DFT results

Task: estimate the r²SCAN+rVV10 result for the reaction Zr(C2H5)* + 3 F* → Zr vacancy + ZrF3(C2H5)(g) at a top Zr atom (originally bonded to 6 F) on β-ZrF4 (100) surface (1.54 nm² cell) (remark: not checked against measurements).
Answer: energy cost of releasing the etch product from the surface into the gas phase 3.77 eV

Task: estimate the transition-state theory on HSE06-D3(BJ)//r²SCAN+rVV10 result for the reaction Si-H* + PH2(tBu) → Si-PH(tBu)* + H2 (PH2(tBu) = (tert-butyl)phosphine) on Si(110):H with one Si–H bond per top-layer atom (1.25 nm² cell, gas at 10 Pa) (remark: r2SCAN+rVV10 missed its lab check on sticking probabilities; with estimated vibrations).
Answer: log10(net TOF / s⁻¹) at 150 °C, without competing reactions -17.9, log10(net TOF / s⁻¹) at 250 °C, without competing reactions -14.4, log10(net TOF / s⁻¹) at 350 °C, without competing reactions -12.0 and log10(net TOF / s⁻¹) at 450 °C, without competing reactions -10.3

Task: estimate the HSE06 on r²SCAN geometries result for an In atom (bonded to 6 O; 3.03 Å from the defect) at interstitial H (charge +1; as a hydroxyl; nearest metals In at 2.6 Å, In at 2.7 Å, In at 2.7 Å, Ga at 2.9 Å and In at 3.0 Å) in In-Ga-Zn oxide (amorphous, 10:1:1 metal atomic ratio) (remark: such values missed their lab check, which had only other elements; a learned potential made the glass).
Answer: ¹¹⁵In quadrupole coupling C_Q (eQV_zz/h) 210 MHz

Q: What does optB88-vdW//rev-vdW-DF2 give for decomposition of adsorbed CH2CH to adsorbed CH2 and adsorbed CH on Ni/Si-terminated NiSi(111) (remark: the same calculation in rev-vdW-DF2 missed its lab check; the barrier may be too low, as DFT didn't follow the whole path)?
A: The activation energy from the adsorbed reactant is 1.93 eV.

Task: estimate the ωB97M-V//ωB97X-D3(BJ) result for the gas-phase dissociation TaF4(NHMe)⁻ → TaF3(NHMe) + F⁻ (remark: not checked against measurements).
Answer: dissociation energy D_0 3.73 eV

Q: What does RPBE//r²SCAN+rVV10 give for the reaction 1/2 N2(g) → N(surface) on N-covered Mo(100) at a coverage of 5.1 N atoms/nm², starting from the clean surface (0.79 nm² cell) (remark: r2SCAN+rVV10 missed its lab check; r2SCAN+rVV10's magnetism here may be an artefact)?
A: The avg. reaction energy, zero to current coverage is -2.14 eV and the average reaction energy from 2.5 per nm² to this coverage is -2.23 eV.

Q: What does DFT-PBEsol give for polar orthorhombic (Pca21) HfO2 with Sc on 6.25% of the cation sites and compensating vacancies on 1.56% of the O sites ((111) film at -2% biaxial strain, one quasi-random Hf30Sc2O63 cell) (remark: not checked against measurements)?
A: The orientationally averaged static dielectric constant, clamped cell is 21.0, the static dielectric constant perpendicular to the film plane at constant strain is 22.1, the ⟨ε_∞⟩ is 5.11, the static dielectric tensor component ε_11 at fixed strain, with 1 along the long axis a is 18.8, the clamped static relative permittivity along b is 22.4 and the static dielectric constant along the polar c axis at fixed strain is 21.8.

Q: What does LAK on r²SCAN geometries give for an O atom (bonded to 3 Ga; 3.15 Å from the defect) at an O vacancy (charge +2; the missing O was bonded to 3 Ga; nearest metals Ga at 2.1 Å, Ga at 2.4 Å, Ga at 3.0 Å, Ga at 3.2 Å and Ga at 3.5 Å) in amorphous-phase Ga2O3 (remark: such values missed their lab check; a learned potential made the glass; the structure isn't a minimum in HSE06; includes a lasting rearrangement of the glass)?
A: The electric quadrupole coupling constant C_Q of the O-17 nucleus is 5.15 MHz.

Task: estimate the r²SCAN on r²SCAN+rVV10 geometries result for an isolated slab with 4 metal-atom layers built from bulk P21/c ZrO2 in the (001) orientation (bare) (remark: not checked against measurements).
Answer: E_surf (mean of both faces) 1.55 J/m^2, ΔE_tot w.r.t. the bulk P21/c phase 650.4 meV per cation and absolute electrostatic potential energy difference between the vacuum regions on either side of the slab 0.00 eV

Task: estimate the HSE06 on r²SCAN geometries result for an In atom (bonded to 6 O at 2.15 to 2.28 Å) in In-Ga-Zn oxide (amorphous, 3:1:1 metal atomic ratio) (defect-free, quenched sample 2) (remark: such values missed their lab check, which had only other elements; a learned potential made the glass).
Answer: ¹¹⁵In quadrupole coupling C_Q (eQV_zz/h) -110 MHz

Task: estimate the transition-state theory on rev-vdW-DF2//r²SCAN+rVV10 result for bis(ethylcyclopentadienyl)ruthenium adsorbed on a full inhibitor layer of hexamethyldisilazane (bound by SiMe3(NHSiMe3) → Si2C6H18N* + ½ H2; 1.7 per nm²) on bare TiN(100) (1.78 nm² cell, gas at 10 Pa) (remark: not checked against measurements; its electronic state is in doubt; with estimated vibrations).
Answer: log₁₀ of the equilibrium fractional surface coverage of the undissociated molecule at 250 °C, reactions excluded -6.6

Task: estimate the transition-state theory on HSE06-D3(BJ)//r²SCAN+rVV10 with a ωB97M-V cluster correction result for the etch step (*N)2(*NH)SiBr + HF(g) → (*N)2(*NH)SiF + HBr(g) (HF replacing Br) on β-Si3N4(0001) with NH2 and NH coverages of 6.0 and 6.0 nm⁻² (1.50 nm² cell) (remark: r2SCAN+rVV10 missed its lab check on barriers).
Answer: decadic logarithm of the barrier-crossing frequency per vacant site in s⁻¹ from the gas at 1 Torr and 250 °C -5.9, decadic logarithm of the barrier-crossing frequency per vacant site in s⁻¹ from the gas at 1 Torr and 600 °C -2.1, base-10 logarithm of the first-order rate constant in s⁻¹ for reaction of the adsorbed reactant at 25 °C -14.0, base-10 logarithm of the first-order rate constant in s⁻¹ for reaction of the adsorbed reactant at 250 °C -2.2 and base-10 logarithm of the first-order rate constant in s⁻¹ for reaction of the adsorbed reactant at 600 °C 4.2

Q: What does rev-vdW-DF2 give for the band of the scissor of CH2 bonded to two C (mixed with the antisymmetric deformation of CH3 bonded to C; one mode per cell) at the reacting site after the step O-H* + Si(nPr)Cl3 → O-Si(nPr)Cl2* + HCl on a-SiO2 surface at a coverage of 4.1 OH/nm² (1.5 nm² cell) (remark: such values missed their lab check in r2SCAN+rVV10; one small patch, and a learned potential made the glass; the product may have lower forms)?
A: The harmonic frequency is 1435 cm-1.

Q: What does harmonic transition-state theory on RPBE//rev-vdW-DF2 give for the ALD surface step Rh(CH3C(O)CC(CH3)O)* → Rh* + CH3C(O)CC(CH3)O* on the Al/Rh-terminated RhAl(110) slab?
A: The log10 k_f(200 °C) in s⁻¹ is 12.1, the log10 k_f(300 °C) in s⁻¹ is 12.2, the log10 k_f(400 °C) in s⁻¹ is 12.4 and the base-10 logarithm of the per-site reverse rate constant in s⁻¹ at 300 °C and unit coverages is 10.9.

Task: estimate the one-shot HSE06 on r²SCAN+rVV10 orbitals and geometries result for a vacuum-separated HfO2 (111) slab containing 5 cation planes and constructed from the non-centrosymmetric orthorhombic structure (space group Pca2_1) (polar axis c, 1×2 cell, with 3 × (F⁻ added on the positive face and O replaced by F on the negative face) per 90 Å² cell) (remark: not checked against measurements; the k-mesh can miss a band edge).
Answer: ionization energy (IE) of the surface toward which the polarization points 7.81 eV, IP on the negative side of the polarization 7.09 eV, electron affinity (positive polarization face) 2.30 eV, χ (P⁻ surface) 1.58 eV and computed E_g (counting any surface states) 5.50 eV

Q: What does r²SCAN+rVV10 give for the reaction CoCp(CO)2 → Co(C5H5)(CO)* + CO* (CoCp(CO)2 = dicarbonyl(cyclopentadienyl)cobalt) at a full inhibitor layer of aniline (bound by aniline → C6H6N* + ½ H2; 1.9 per nm²), less one molecule per cell, on bare Ru(0001) (1.57 nm² cell)?
A: The transition-state Bader charge of the reacting Co atom is 0.57 e and the transition-state Bader charge of the reacting C atom is 0.73 e.

Q: What does DFT (r2SCAN) give for interstitial H near the interfaces of the Hf0.5Zr0.5O2/SiO2 stack on Si(001) (4.8 Å into the amorphous Hf0.5Zr0.5O2 from interface 2, the first interface of SiO2 with Hf0.5Zr0.5O2, bonded to 1 O at charge +1, bonded to 1 Hf + 2 Zr at charge -1, Fermi level at the VBM of Si, against H2 molecules) (remark: one site in one model; not checked against measurements)?
A: The defect formation energy in charge state +1 is 0.55 eV and the defect formation energy in charge state -1 is 0.46 eV.

Task: estimate the r²SCAN+rVV10//rev-vdW-DF2 result for AlH3(N(CH3)3) adsorbed on Al/Ni-terminated NiAl(110) precovered with 1.8 (Cp) per nm² (1.64 nm² cell) (remark: the same calculation in rev-vdW-DF2 missed its lab check on clean surfaces).
Answer: adsorption energy, with more negative values meaning stronger binding -2.21 eV

Q: What does RPBE + a Boltzmann size-effect model give for rock salt HfN (averaged over orientations, single crystal with fully diffuse surfaces) (remark: not checked against measurements; its bulk resistivity comes from a calculation that missed its lab check; the phonons aren't converged)?
A: The resistivity of a 5 nm wide square wire at 295 K is 27.1 micro-ohm cm, the resistivity of a 10 nm wide square wire at 295 K is 20.1 micro-ohm cm, the resistivity of a 20 nm wide square wire at 295 K is 16.8 micro-ohm cm and the resistivity of a 50 nm wide square wire at 295 K is 15.0 micro-ohm cm.

Task: estimate the ωB97M(2)//PBE0-D3(BJ) result for the gas-phase reaction TiCl4(NMe3) → TiCl4 + NMe3 (remark: not checked against measurements).
Answer: ΔH_diss(298 K) of the bond 73.8 kJ/mol

Q: What does rev-vdW-DF2//r²SCAN+rVV10 give for the reaction C (second layer) + Si (top layer) → C (top layer) + Si (second layer) (direct exchange between the top two layers; the two bonded atoms swap places directly, with no adatom or vacancy to help) on Cl-covered Si(001)-2×1 (2.36 nm² cell) (remark: not checked against measurements)?
A: The E_rxn is 1.24 eV.

Task: estimate the LC-ωPBE-D3(BJ)/SMD//B3LYP-D4 result for the aqueous-phase reaction of H2O with GeH(GeH3)F-GeH3 (Ge cluster model) that breaks the Ge-Ge bond (3 further explicit waters, in pure water, associative path) (remark: this method missed its lab check).
Answer: ΔG of the reactant complex vs. separated reactants (25 °C) 21.8 kJ/mol, free energy of intermediate 1 (adduct) at 25 °C with respect to the separated reactants 17.1 kJ/mol, TS2 free energy referenced to the infinitely separated reactants (Ge–Ge bond rupture and H transfer, 25 °C) 152.0 kJ/mol, ΔG(separated reactants → Int2) at 25 °C, with the bond cleaved and a new substituent on the central atom 149.8 kJ/mol and relative Gibbs energy of the post-reaction complex (25 °C, separated reactants as zero) 13.5 kJ/mol

Q: What does RPBE on rescaled PBEsol geometries give for the A step (close-packed, with a square microfacet) on the (111) surface of Al in Fm-3m (unreconstructed, one layer high, from the vicinal (557) surface with terraces 13.9 Å wide) (remark: such dipoles came out smaller than the few measured ones)?
A: The step dipole moment per repeat unit (positive when it reduces the work function) is -0.074 D.

Q: What does ωB97M-V/SMD//B3LYP-D4 with no outer waters give for the aqueous conversion of [Hf(C3H2O4)(H2O)6]²⁺ (square antiprismatic, singlet, ligand bound by 2 carboxyl O) to [Hf(C3H3O4)(OH)(H2O)5]²⁺ (dodecahedral, singlet, ligand bound by 2 carboxyl O, protonated at carboxyl O) (balanced by liquid water; ligand, in any protonation state: malonate) (remark: not checked against measurements)?
A: The standard Gibbs free energy change at 25 °C is 9.5 kJ/mol.

Task: estimate the r²SCAN molecular dynamics result for one impact of a neutral 8 eV He atom on bare (100) face of W (incident along the normal, on a line that passes 0.77 Å from W at the top and 1.23 Å from W 1.5 Å below the top, slab at 0 K, depths below the host's highest atom, negative above it) (remark: one trajectory, not a mean).
Answer: kinetic energy (KE) of the substrate atoms at a simulation time of 0.7 fs 0.00 eV, kinetic energy (KE) of the substrate atoms at a simulation time of 4 fs 0.00 eV, kinetic energy (KE) of the substrate atoms at a simulation time of 7.3 fs 0.00 eV, kinetic energy (KE) of the substrate atoms at a simulation time of 10.8 fs 0.00 eV, kinetic energy (KE) of the substrate atoms at a simulation time of 14.6 fs 0.10 eV and kinetic energy (KE) of the substrate atoms at a simulation time of 16 fs 0.22 eV

Task: estimate the ωB97M-V//PBE0-D3(BJ) result for the gas-phase reaction Li(NMe2) → LiH + MeN=CH2 (remark: not checked against measurements).
Answer: heat of reaction at 298 K (ΔH, negative if exothermic) 140.5 kJ/mol, Δ_rG (298 K, 1 bar) 99 kJ/mol, Δ_rG (500 K, 1 bar) 71 kJ/mol and Δ_rG (700 K, 1 bar) 42 kJ/mol

Q: What does rev-vdW-DF2//r²SCAN+rVV10 give for ethylene glycol adsorbed on hydroxylated α-Al2O3(0001), with 15.3 bridging OH per nm² (coverage 0.73 per nm², intact) (remark: not checked against measurements)?
A: The E_ad (negative values indicate attraction to the surface) is -0.97 eV.

Q: What does DFT (r2SCAN) give for solute Re at the Mo(110)/bcc-Ta(110) CSL heterointerface (one solute atom per 0.63 nm², matched at 9:8 surface cells, rotated by 19.5°, Ta strained by 1.1% and 1.1%) (remark: this method missed its lab check; an idealized interface, with no sites tried inside the Ta; an atom of the conductor has entered the other material)?
A: The Rice-Wang change in cleavage work per impurity atom (negative when embrittling), impurity left on the Mo side of the cleaved interface is 0.31 eV and the W_sep(segregated) − W_sep(clean), solute on the Mo free surface is 0.08 J/m^2.

Task: estimate the ωB97X-D3(BJ) result for gaseous AsH2I⁻ (doublet, anion of: iodoarsine).
Answer: zero-point vibrational energy (ZPVE) 0.385 eV

Q: What does ωB97M-V//ωB97X-D3(BJ) give for gaseous AlPhCl2 (name: dichloro(phenyl)aluminium)?
A: The ΔE_relax (cation, neutral geometry → cation geometry) is -0.23 eV.

Task: estimate the DFT-PBEsol result for Ga-doped, O-deficient tetragonal Hf0.5Zr0.5O2 (P42/nmc) with Ga on 6.25% of cation sites and compensating vacancies on 1.56% of O sites (clamped to the polar phase's (001) plane at -1% biaxial strain, in its own lowest orientation, one quasi-random Hf15Zr15Ga2O63 cell) (remark: not checked against measurements).
Answer: ⟨ε_∞⟩ 5.30

Task: estimate the BEEF-vdW on rescaled rev-vdW-DF2 geometries result for Ta in place of one Pt atom in the top plane of the Pt(111) surface (remark: the same calculation in rev-vdW-DF2 missed its lab check on pure metals).
Answer: E_sub (Ta replacing Pt, solid Ta and Pt as references) -2.43 eV and segregation energy relative to the equivalent site 4.6 Å below the surface (negative if this site is favored) 1.09 eV